Simulation summary

Calculations on orthorhombic Na5CuO2(CO3) (space group Pmm2) with r2SCAN+SOC yield a SOC-induced valence-band spin splitting of 0.00 meV and a conduction-band spin splitting of 0.00 meV.
With r2SCAN+SOC, we obtain for rhombohedral TlCa2TaO6 (space group R3) a SOC-induced valence-band spin splitting of 50 meV, a conduction-band spin splitting of 0.00 meV and a SOC-induced spin-splitting parameter α (conduction band) of 0.12 eV Å.
With r2SCAN+SOC, we obtain for rhombohedral (CS2)(S12) (space group R-3m) a SOC-induced valence-band spin splitting of 0.00 meV, a valence-band linear Rashba/Dresselhaus spin-splitting coefficient of 0.00 eV Å, a conduction-band spin splitting of 0.00 meV and a SOC-induced spin-splitting parameter α (conduction band) of 0.00 eV Å.
Calculations on triclinic C14H8N2O6U (space group P-1) with r2SCAN+SOC yield a SOC-induced valence-band spin splitting of 0.00 meV, a valence-band linear Rashba/Dresselhaus spin-splitting coefficient of 0.00 eV Å, a conduction-band spin splitting of 0.00 meV and a SOC-induced spin-splitting parameter α (conduction band) of 0.00 eV Å.
Calculations on monoclinic Hg(AsF6)F (space group P2_1/c) with r2SCAN+SOC yield a SOC-induced valence-band spin splitting of 0.00 meV, a valence-band linear Rashba/Dresselhaus spin-splitting coefficient of 0.00 eV Å, a conduction-band spin splitting of 0.00 meV and a SOC-induced spin-splitting parameter α (conduction band) of 0.00 eV Å.
With r2SCAN+SOC, we obtain for monoclinic Ca5N2Se2 (space group C2/m) a SOC-induced valence-band spin splitting of 0.00 meV, a valence-band linear Rashba/Dresselhaus spin-splitting coefficient of 0.00 eV Å, a conduction-band spin splitting of 0.00 meV and a SOC-induced spin-splitting parameter α (conduction band) of 0.00 eV Å.
With r2SCAN+SOC, we obtain for monoclinic Na2YScS4 (space group P2/m) a SOC-induced valence-band spin splitting of 0.00 meV, a valence-band linear Rashba/Dresselhaus spin-splitting coefficient of 0.00 eV Å, a conduction-band spin splitting of 0.00 meV and a SOC-induced spin-splitting parameter α (conduction band) of 0.00 eV Å.
With r2SCAN+SOC, we obtain for monoclinic antimony(V) fluoride (space group C2/c) a SOC-induced valence-band spin splitting of 0.00 meV, a valence-band linear Rashba/Dresselhaus spin-splitting coefficient of 0.00 eV Å, a conduction-band spin splitting of 0.00 meV and a SOC-induced spin-splitting parameter α (conduction band) of 0.00 eV Å.
With r2SCAN+SOC, we obtain for Ba2Ag2Te3 (space group C2/m) a SOC-induced valence-band spin splitting of 0.00 meV, a valence-band linear Rashba/Dresselhaus spin-splitting coefficient of 0.00 eV Å, a conduction-band spin splitting of 0.00 meV and a SOC-induced spin-splitting parameter α (conduction band) of 0.00 eV Å.
With r2SCAN+SOC, we obtain for InGeS3 (space group C2/m) a SOC-induced valence-band spin splitting of 0.00 meV, a valence-band linear Rashba/Dresselhaus spin-splitting coefficient of 0.00 eV Å, a conduction-band spin splitting of 0.00 meV and a SOC-induced spin-splitting parameter α (conduction band) of 0.00 eV Å.
With r2SCAN+SOC, we obtain for C7H13N3O3 (space group P-1) a SOC-induced valence-band spin splitting of 0.00 meV, a valence-band linear Rashba/Dresselhaus spin-splitting coefficient of 0.00 eV Å, a conduction-band spin splitting of 0.00 meV and a SOC-induced spin-splitting parameter α (conduction band) of 0.00 eV Å.
Calculations on monoclinic Ba6RhAs2I3 (space group C2/m) with r2SCAN+SOC yield a SOC-induced valence-band spin splitting of 0.00 meV, a valence-band linear Rashba/Dresselhaus spin-splitting coefficient of 0.00 eV Å, a conduction-band spin splitting of 0.00 meV and a SOC-induced spin-splitting parameter α (conduction band) of 0.00 eV Å.
With r2SCAN+SOC, we obtain for monoclinic CsK2TlBr4 (space group P2/m) a SOC-induced valence-band spin splitting of 0.00 meV, a valence-band linear Rashba/Dresselhaus spin-splitting coefficient of 0.00 eV Å, a conduction-band spin splitting of 0.00 meV and a SOC-induced spin-splitting parameter α (conduction band) of 0.00 eV Å.
Calculations on SrGa4O7 (space group Pmn21) with r2SCAN+SOC yield a SOC-induced valence-band spin splitting of 0.00 meV and a conduction-band spin splitting of 0.00 meV.
Calculations on orthorhombic BaCdGeSe4 (space group Ama2) with r2SCAN+SOC yield a SOC-induced valence-band spin splitting of 0.00 meV and a conduction-band spin splitting of 0.00 meV.
With r2SCAN+SOC, we obtain for (C10H10N2)(C4O4) (space group P-1) a SOC-induced valence-band spin splitting of 0.00 meV, a valence-band linear Rashba/Dresselhaus spin-splitting coefficient of 0.00 eV Å, a conduction-band spin splitting of 0.00 meV and a SOC-induced spin-splitting parameter α (conduction band) of 0.00 eV Å.
With r2SCAN+SOC, we obtain for Si (space group Pbam) a SOC-induced valence-band spin splitting of 0.00 meV, a valence-band linear Rashba/Dresselhaus spin-splitting coefficient of 0.00 eV Å, a conduction-band spin splitting of 0.00 meV and a SOC-induced spin-splitting parameter α (conduction band) of 0.00 eV Å.
Calculations on K4Zn2SnSi (space group Amm2) with r2SCAN+SOC yield a SOC-induced valence-band spin splitting of 8 meV, a valence-band linear Rashba/Dresselhaus spin-splitting coefficient of 0.16 eV Å and a conduction-band spin splitting of 0.00 meV.
With r2SCAN+SOC, we obtain for monoclinic K2Be3Se4 (space group P2/c) a SOC-induced valence-band spin splitting of 0.00 meV, a valence-band linear Rashba/Dresselhaus spin-splitting coefficient of 0.00 eV Å, a conduction-band spin splitting of 0.00 meV and a SOC-induced spin-splitting parameter α (conduction band) of 0.00 eV Å.
Calculations on C4H10ClNO (space group P-1) with r2SCAN+SOC yield a SOC-induced valence-band spin splitting of 0.00 meV, a valence-band linear Rashba/Dresselhaus spin-splitting coefficient of 0.00 eV Å, a conduction-band spin splitting of 0.00 meV and a SOC-induced spin-splitting parameter α (conduction band) of 0.00 eV Å.
Calculations on monoclinic Cs3GeTe3 (space group C2/c) with r2SCAN+SOC yield a SOC-induced valence-band spin splitting of 0.00 meV, a valence-band linear Rashba/Dresselhaus spin-splitting coefficient of 0.00 eV Å, a conduction-band spin splitting of 0.00 meV and a SOC-induced spin-splitting parameter α (conduction band) of 0.00 eV Å.
With r2SCAN+SOC, we obtain for cubic Y3Au3Bi4 (space group I-43d) a SOC-induced valence-band spin splitting of 10 meV and a conduction-band spin splitting of 0.00 meV.
Calculations on orthorhombic La3NpO8 (space group Cmcm) with r2SCAN+SOC yield a SOC-induced valence-band spin splitting of 0.00 meV, a valence-band linear Rashba/Dresselhaus spin-splitting coefficient of 0.00 eV Å, a conduction-band spin splitting of 0.00 meV and a SOC-induced spin-splitting parameter α (conduction band) of 0.00 eV Å.
With r2SCAN+SOC, we obtain for BaY2S4 (space group Pnma) a SOC-induced valence-band spin splitting of 0.00 meV, a valence-band linear Rashba/Dresselhaus spin-splitting coefficient of 0.00 eV Å, a conduction-band spin splitting of 0.00 meV and a SOC-induced spin-splitting parameter α (conduction band) of 0.00 eV Å.
With r2SCAN+SOC, we obtain for triclinic C10H6N2O4S (space group P-1) a SOC-induced valence-band spin splitting of 0.00 meV, a valence-band linear Rashba/Dresselhaus spin-splitting coefficient of 0.00 eV Å, a conduction-band spin splitting of 0.00 meV and a SOC-induced spin-splitting parameter α (conduction band) of 0.00 eV Å.
With r2SCAN+SOC, we obtain for orthorhombic Ca2SiTe4 (space group Pnma) a SOC-induced valence-band spin splitting of 0.00 meV, a valence-band linear Rashba/Dresselhaus spin-splitting coefficient of 0.00 eV Å, a conduction-band spin splitting of 0.00 meV and a SOC-induced spin-splitting parameter α (conduction band) of 0.00 eV Å.
Calculations on tetragonal thallium monosulfide (space group I4/mcm) with r2SCAN+SOC yield a SOC-induced valence-band spin splitting of 0.00 meV, a valence-band linear Rashba/Dresselhaus spin-splitting coefficient of 0.00 eV Å, a conduction-band spin splitting of 0.00 meV and a SOC-induced spin-splitting parameter α (conduction band) of 0.00 eV Å.
Calculations on orthorhombic Sb2TeSe2 (space group Pnma) with r2SCAN+SOC yield a SOC-induced valence-band spin splitting of 0.00 meV, a valence-band linear Rashba/Dresselhaus spin-splitting coefficient of 0.00 eV Å, a conduction-band spin splitting of 0.00 meV and a SOC-induced spin-splitting parameter α (conduction band) of 0.00 eV Å.
Calculations on C15H18N2O2S (space group P-1) with r2SCAN+SOC yield a SOC-induced valence-band spin splitting of 0.00 meV, a valence-band linear Rashba/Dresselhaus spin-splitting coefficient of 0.00 eV Å, a conduction-band spin splitting of 0.00 meV and a SOC-induced spin-splitting parameter α (conduction band) of 0.00 eV Å.
With r2SCAN+SOC, we obtain for monoclinic BiInGeO5 (space group C2/c) a SOC-induced valence-band spin splitting of 0.00 meV, a valence-band linear Rashba/Dresselhaus spin-splitting coefficient of 0.00 eV Å, a conduction-band spin splitting of 0.00 meV and a SOC-induced spin-splitting parameter α (conduction band) of 0.00 eV Å.
With r2SCAN+SOC, we obtain for orthorhombic Rb2ZrSeS2 (space group Cmcm) a SOC-induced valence-band spin splitting of 0.00 meV, a valence-band linear Rashba/Dresselhaus spin-splitting coefficient of 0.00 eV Å, a conduction-band spin splitting of 0.00 meV and a SOC-induced spin-splitting parameter α (conduction band) of 0.00 eV Å.
Calculations on trigonal RbPbSbBr6 (space group P312) with r2SCAN+SOC yield a SOC-induced valence-band spin splitting of 12 meV, a valence-band linear Rashba/Dresselhaus spin-splitting coefficient of 0.09 eV Å, a conduction-band spin splitting of 0.00 meV and a SOC-induced spin-splitting parameter α (conduction band) of 0.07 eV Å.